First-principles data

Task: estimate the ωB97M-V//ωB97X-D3(BJ) result for the gas-phase dissociative ionization e⁻ + AlH2(NMe3) → AlH(NMe3)⁺ + H + 2 e⁻ (remark: not checked against measurements).
Answer: thermochemical threshold energy at 0 K 8.66 eV